According to DD-PBE0 on HSE06 geometries, Cu on Ti's site in anatase TiO2 in I41/amd (charge -1, spin 1, about D2d symmetry) has a net unpaired spin on all copper atoms combined of 1.04 electrons, a net unpaired spin on all oxygen atoms combined of 0.90 electrons and a net unpaired spin on all titanium atoms combined of 0.05 electrons.
At the PBEsol on HSE06 geometries level, Cu on Zr's site in monoclinic ZrO2 in P21/c (charge +1, spin 1, about C1 symmetry) (remark: a lower, rearranged state exists) shows a net unpaired spin on all copper atoms combined of 0.05 electrons, a net unpaired spin on all oxygen atoms combined of 2.01 electrons and a net unpaired spin on all zirconium atoms combined of -0.06 electrons.
According to PBEsol on HSE06 geometries, N substituting for O neighboring Cu substituting for Zn (N$_\text{O}$–Cu$_\text{Zn}$) in wurtzite zinc oxide (q = 0, S = 1, approximate C1 symmetry) has a net unpaired spin on all copper atoms combined of 0.70 electrons, a net unpaired spin on all nitrogen atoms combined of 0.61 electrons, a net unpaired spin on all oxygen atoms combined of 0.50 electrons and a net unpaired spin on all zinc atoms combined of 0.19 electrons.
According to PBEsol on HSE06 geometries, a substitutional Cu impurity (Cu$_\text{Si}$) in diamond cubic silicon in Fd$\bar{3}$m, No. 227 (q = -2, S = 1/2, approximate Cs symmetry) has a net unpaired spin on all copper atoms combined of 0.18 electrons and a net unpaired spin on all silicon atoms combined of 0.82 electrons.
According to HSE06, Cu on Si's site in alpha-quartz SiO2 in P3221 (charge +1, spin 2, about C2 symmetry) (remark: a lower, rearranged state exists) has a net unpaired spin on all copper atoms combined of 0.94 electrons, a net unpaired spin on all oxygen atoms combined of 3.07 electrons and a net unpaired spin on all silicon atoms combined of -0.02 electrons.